First-principles data

compound; system; functional; remark; quadrupole coupling C_Q of ¹⁷O [MHz]
a-InGaZnO4 (cooling rate 270 K/ps); "O atom (bonded to 2 In and 2 Ga; to 2 In, 1 Ga and 1 Zn without the defect; 3.61 Å from the defect) at interstitial H (charge -1; as H on metal; nearest metals Zn at 1.7 Å, In at 1.8 Å, Zn at 2.9 Å, Ga at 3.2 Å and In at 3.4 Å)"; HSE06 on r²SCAN geometries; "such values missed their lab check; a learned potential made the glass; usually not the lowest form at this charge; includes a lasting rearrangement of the glass"; 1.44